DFT results

Compound, Symmetry, Theory, Remark, ΔHf [eV/atom]
Ni2PtSe6, "R-3, No. 148", HSE06+D3(BJ), -, -0.4
K2NaCuF6 elpasolite, -, SCAN, doubtful: it includes the strain energy of another functional's geometry, -2.6